First-principles data

According to DD-PBE0 on HSE06 geometries, the (B_Ga–Va_Ga) defect complex in α-GaN (charge 0, spin 3/2, about C1 symmetry, nucleus: Ga with 4 N at 1.93 to 1.99 Å, 1.99 Å from the atom with the most spin) (remark: the isotropic part lacks core polarization) has an isotropic hyperfine parameter a(⁶⁹Ga) of -30.9 MHz and a Ga-69 dipolar hyperfine constant A_dip (A∥ = A_iso + 2A_dip) of -0.45 MHz.